crystal & case & theory & remark & result \\
\hline
interstitial-type H defect near the boundary of non-crystalline HfO$_2$ on non-crystalline InGaZn$_4$O$_7$ & z = 0.7 Å into a-HfO$_2$ (z = 0 at interface 2), nearest bonded atoms 1 O at q = +1, 1 In and 1 Zn at q = -1 & HISS & one site in one model; one charge is only metastable; its depth differs with its charge; the same calculation in HSE06 missed its lab check & Fermi level above the amorphous InGaZn$_4$O$_7$ VBM at which charge states +1 and -1 have equal formation energy 4.10 eV \\
a-Al$_2$O$_3$/a-InGaZn$_4$O$_7$ interface with a nearby oxygen vacancy & mixed Ga/In/Zn coordination (1/1/1), 6.7 Å inside a-InGaZn$_4$O$_7$ from interface 2 & HISS & one site in one model; a metastable level in HSE06; the same calculation in HSE06 missed its lab check & Fermi level above the amorphous InGaZn$_4$O$_7$ VBM at which charge states +1 and 0 have equal formation energy 2.17 eV \\